DFT results

* Ba4N2HBr [R-3m], (11-20) surface, 10.0 Å film: PBEsol specific surface energy 0.51 J/m^2
* FeZn2 [I4/mmm], (110) surface, 7.3 Å film: LDA (remark: doubtful: it includes the strain energy of another functional's geometry) specific surface energy 2.29 J/m^2
* trigonal AlIn2PAs2 [P-3m1], (10-10) facet, 10.0 Å thick film: PET-OMat-S (machine-learned potential) specific surface energy 0.39 J/m^2
* tetragonal RhCaSi [P4/nmm], (100) facet, 8.2 Å thick film: PBEsol specific surface energy 1.31 J/m^2
* monoclinic Bi2Ba2O2Te3 [C2/m], (010) facet, 4.3 Å thick film: PBEsol specific surface energy 0.39 J/m^2
* hexagonal Au5Ba [P6/mmm], (10-10) facet, 12.0 Å thick film: r²SCAN specific surface energy 0.97 J/m^2
* tetragonal Pt2RuSc3 [P4/mmm], (110) facet, 4.6 Å thick film: HSE06 (remark: doubtful: it includes the strain energy of another functional's geometry) specific surface energy 1.63 J/m^2
* orthorhombic AuKRbAs [Ama2], (110) facet, 12.1 Å thick film: PET-OMat-S+D3(BJ) (machine-learned potential) specific surface energy 0.61 J/m^2